Calculated properties

At the r2SCAN level, an O atom (bonded to 3 In and 1 Zn; 2.81 Å from the defect) at an O vacancy (charge +2; the missing O was bonded to 2 In and 2 Zn; nearest metals Zn at 2.0 Å, In at 2.2 Å, Zn at 2.3 Å, In at 2.4 Å and In at 3.6 Å) in amorphous In-Zn oxide (In:Zn = 2:1) (remark: not checked against measurements; a learned potential made the glass; includes a lasting rearrangement of the glass; without the cell's charged background, about 0.2 eV higher per unit of positive charge; with the core hole its sign may differ) shows a ΔE_B(O 1s, initial state) with respect to the pristine-film O average of -0.37 eV and an O 1s binding energy shift in the initial-state approximation, relative to the same atom without the defect of 0.02 eV.

According to DD-PBE0 on HSE06 geometries, the Hf_Al–Si_Al center in alpha-Al2O3 (charge +1, spin 1/2, about C3 symmetry, nucleus: O with 2 Al at 1.80 to 1.81 Å and 1 Hf at 2.04 Å, 2.39 Å from the atom with the most spin, mean of 3 alike) (remark: this charge is never the stable one) has a Fermi contact hyperfine coupling a_iso of ¹⁷O of -66.7 MHz, an anisotropic ¹⁷O hyperfine coupling constant b (A∥ = a + 2b) of -17.1 MHz, a ¹⁷O quadrupole coupling constant of -2.67 MHz and a Voronoi atomic spin population ρ of 0.111 electrons.

At the CCSD(T)//ωB97X-D3(BJ) level, the gas-phase oxidative addition RhCl(CO)2 + GeH4 → RhH(GeH3)Cl(CO)2 (remark: the same calculation in ωB97M-V missed its lab check on activation energies; its basis overbinds saddles with such heavy atoms, so the barrier is probably too low) shows a singlet TS enthalpy at 298 K with respect to the isolated reactants (step 2 of 2) of -78.0 kJ mol⁻¹.

At the r²SCAN on HSE06 geometries level, Ga on Si's site next to S on O's site in α-quartz SiO2 in P3221 (charge 0, spin 1/2, about C1 symmetry, nucleus: O with 1 Si at 1.59 Å and 1 Ga at 1.79 Å, 2.89 Å from the atom with the most spin) shows a ¹⁷O quadrupole coupling constant of -4.23 MHz and a Voronoi atomic spin population ρ of 0.066 electrons.

According to ωB97M-V/SMD//B3LYP-D4, the reaction in water in which H2O2, acting with HCl, oxidizes the Ge–Si bond of Ge(OH)3-SiH3 (a molecular model of SiGe) (+3 explicit H2O, [preassociated etchant] = 1 M, stepwise oxidation) (remark: this method missed its lab check; ωB97M-V's barriers for Ge and SiGe are far above those from measured etch rates) has a free energy of activation ΔG_act (25 °C, max. rise from reactants or any prior minimum, even off-path) of 93.4 kJ mol⁻¹ and a log10 of the Eyring rate constant per bond (s⁻¹) at 25 °C and 1 M preassociated etchant of -3.6.

According to RPBE//rev-vdW-DF2, the reaction Al(CH3)Cl* → Al(CH3)* + Cl* on Al/Cu-terminated η2-CuAl(001) (axes b < c < a) has an E_a from the adsorbed reactant of 0.53 eV.

At the PBEsol ΔSCF on HSE06 geometries level, an O atom (bonded to 4 Hf at 2.11 to 2.32 Å; 2.5 Å from the defect's centre; 2.5 Å into the monoclinic HfO2 from the interface) at an O vacancy (charge 0; 3.5 Å into the monoclinic HfO2 from the interface) in a stack of monoclinic HfO2(001) film on an amorphous SiO2 substrate (remark: atoms' shifts narrowly missed their lab check; one small model of the interface) shows a ΔBE of O 1s (reference: mean line inside monoclinic HfO2, defect absent) of 0.60 eV, an initial-state O 1s binding-energy shift with respect to the mean peak position inside the monoclinic HfO2 without the defect of 0.60 eV and an O 1s core-level shift due to final-state effects, taking as reference the mean line inside the defect-free monoclinic HfO2 layer of 0.00 eV.

At the HSE06 level, interstitial Cl in amorphous Ga-Zn oxide (Ga:Zn = 1:5) (at a site where it rests at charge -1 as a chloride ion, with Cl bonded to Zn at 2.35 Å, Zn at 2.47 Å, Fermi level at the conduction band minimum, against ½Cl2) (remark: a learned potential made the glass; not checked against measurements; one site in one model; includes a lasting rearrangement of the glass) shows a formation energy in charge state -1 of -0.86 eV.